Computed values

Task: estimate the LAK on r²SCAN geometries result for a Zn atom (bonded to 4 O at 1.95 to 2.07 Å) in non-crystalline In–Ga–Zn oxide with [In]:[Ga]:[Zn] = 1:1:4 (undefected host, quenched structure no. 3) (remark: such values missed their lab check; a learned potential made the glass).
Answer: C_Q(⁶⁷Zn) 47.9 MHz

Task: estimate the r²SCAN+rVV10 result for a C atom (in CO; bonded to O, and to 4 W of the surface) of reacted CO2 (split into CO (on W) and O (on W)) on clean (110) surface of tungsten (surface coverage 0.88 nm⁻²) (remark: other products may be lower).
Answer: bonded C–O distance 1.26 angstrom, min. C-W bond length (to surface) 1.99 angstrom, max. C-W bond length (adsorbate-substrate) 2.70 angstrom and z coordinate relative to the highest non-hydrogen atom of the slab without adsorbate 1.4 angstrom